At the MACE-MPA-0 (machine-learned potential) level, ScSi2NbO8 (space group I-4m2) shows a mean atomic volume of 10.8 Å^3/atom.
At the DFT (r2SCAN) level, NbWCdKO6 (space group F-43m) shows a mass per unit volume of 6.978 g cm⁻³, a mean distance to the closest neighbouring atom of 2.130 Å, a unit cell dimension a of 7.932 Å and an average of the 12 shortest interatomic distances from the Cd site of 2.804 Å.
At the PW91 level, a 2D form of FeScCl6 (biaxially strained in plane by +2%) shows a largest on-site spin moment of 3.888 μ_B.
At the PET-OMAD-S (machine-learned potential) level, HgAgSbS3 (space group Cc) shows a compression modulus of 33 GPa.